Crystal	Space group	Case	Theory	Remark	Result
Ba4Nb2TeO12	R3m	Ti on Nb's site, site 3a at 0 0 0.29	r2SCAN with HSE06 band edges	-	emission width at 300 K (electron capture at charge 0) 0.62 eV
trigonal BaSb2O6	P-31m, trigonal	Co_Sb center	r2SCAN with HSE06 band edges	further charges may be stable	emission width at 300 K (electron capture at charge 0) 0.58 eV
zinc-blende BP	F-43m	B vacancy	r2SCAN with HSE06 band edges	further charges may be stable	emission width at 300 K (hole capture at charge -1) 0.21 eV
monoclinic Al4GeO8	C2/m, monoclinic	F_O center, Wyck. 4i, x/a = 0.17, y/b = 0, z/c = 0.22	r2SCAN with HSE06 band edges	-	emission width at 300 K (hole capture at charge -1) 0.85 eV
Mg3Se2S	Cc	Li on Mg's site, site 4a at 0.02 0.42 0.01	r2SCAN+rVV10 with HSE06 band edges	further charges may be stable	emission width at 300 K (electron capture at charge 0) 0.47 eV
Ge2ON2	Cmc21	Er on Ge's site	r2SCAN with HSE06 band edges	further charges may be stable	emission width at 300 K (electron capture at charge 0) 0.58 eV
monoclinic La2Si2O7	C2/m, monoclinic	As_Si center	r2SCAN with HSE06 band edges	-	emission width at 300 K (electron capture at charge 0) 0.87 eV
cubic Ga4SbAs3	P-43m, cubic	Sb_Ga center	DD-RSH-CAM	further charges may be stable	emission width at 300 K (hole capture at charge +1) 0.29 eV
tetragonal Be1 Ge1 N2	I-42d	Dy atom occupying a Ge lattice site	r2SCAN with HSE06 band edges	further charges may be stable	emission width at 300 K (electron capture at charge 0) 0.54 eV
tetragonal AgIn2PSe2	I-4m2, tetragonal	P_Se center	r2SCAN+rVV10 with HSE06 band edges	-	emission width at 300 K (hole capture at charge -1) 0.22 eV
cubic Ba2GaNbO6	Fm-3m, cubic	Si_Ga center	r2SCAN with HSE06 band edges	further charges may be stable	emission width at 300 K (hole capture at charge 0) 0.63 eV
monoclinic Ti3O3N2	Cm, monoclinic	N_i center	r2SCAN with HSE06 band edges	-	emission width at 300 K (hole capture at charge -1) 0.60 eV